Crystal  Space group  Theory  Remark  Relative permittivity εr (electronic contribution, averaged over directions)  Static refractive index n(0) averaged over directions
Cd2Si2P3As  C2  PBEsol  doubtful  11.64  3.412
Ba2Sr2As2O  #139  AK13  -  6.338  2.518
Na2TlCl3  #71  AK13  -  2.570  1.603
RbNa2F3  #71  r2SCAN  -  1.908  1.381